First-principles data

Q: What does rev-vdW-DF2 give for BaSnO2 [Pma2]?
A: The wavenumber of the lowest-lying optical phonon at the Brillouin zone centre (negative if imaginary) is -216.9 1/cm.

Q: What does DFT-PBE give for InGa2AlO6 [R3, #146] ((0001)-plane biaxial strain: -0.75%)?
A: The out-of-plane strain normal to (0001) is 0.509 %.

Q: What does B3LYP give for ordered HgSe0.8Te0.2 [I-4m2, #119] (+2% uniaxial strain parallel to [001])?
A: The calculated bandgap is 0.00 eV.

Q: What does SevenNet-0 (machine-learned potential) give for BiSi3 [Im-3m, #229] ((001)-plane biaxial strain: +2%)?
A: The strain-induced change in total energy is 9.633 meV per atom and the mean biaxial stress (tension positive) is 3.597 GPa.

Q: What does DFT (LDA) give for AuAlNI [R3m] (remark: doubtful: it relaxed to a cell whose proportions differ from the given one's by over 8%)?
A: The cell volume per atom is 18.7 Å³/atom.

Q: What does PET-MAD-S 1.6 (machine-learned potential) give for ZrTi2VC4 [Pmmm, #47] ((001)-plane biaxial strain: -2.4%)?
A: The strain-induced change in total energy is 21.31 meV per atom and the mean biaxial stress (tension positive) is -13.89 GPa.

Task: estimate the DFT-PBE result for MgZn2Se3 [P3m1, #156].
Answer: calculated bandgap 1.43 eV

Q: What does SevenNet-0 (machine-learned potential) give for Pt2Ni3Ge2Si3 [P3m1, #156]?
A: The cell volume per atom is 15.3 Å³/atom.

Task: estimate the SevenNet-0 (machine-learned potential) result for TiRuO4 [P-421m, #113] (-1% uniaxial strain parallel to [001]).
Answer: cell volume per atom 10.9 Å³/atom

Q: What does DFT-HSE06 give for a two-dimensional crystal of InSbSeTe2?
A: The IP is 5.80 eV.

Task: estimate the HSEsol result for ordered In0.4Al0.6Sb [R3m, #160].
Answer: calculated bandgap 1.23 eV

Task: estimate the GFN1-xTB (tight binding) result for ordered Ga0.75Al0.25P [Amm2, #38] ((001)-plane biaxial strain: -1%).
Answer: cell volume per atom 22.0 Å³/atom

As measured, Mg2Sn (Fm-3m) has a formation enthalpy of -76.57 kJ/mol, or -0.2645 eV/atom (antifluorite, 300 K).
Q: What does DFT (LDA) give for antifluorite magnesium stannide [Fm-3m, #225]?
A: The E_f is -0.25 eV/atom.

Task: estimate the DFT-PBE result for Be2Cu [Fd-3m].
Answer: cell volume per atom 9.0 Å³/atom

Task: estimate the PBE+D3(BJ) result for ordered WS0.5Se1.5 [P3m1, #156] ((0001)-plane biaxial strain: +0.75%) (remark: doubtful).
Answer: mean clamped-ion dielectric constant 12.84 and zero-frequency electronic refractive index (directional average) 3.583

Task: estimate the DFT-PBE result for Rb5CuSe3 [P-62m, #189] (remark: without LO-TO splitting).
Answer: highest Γ-point phonon frequency 166 1/cm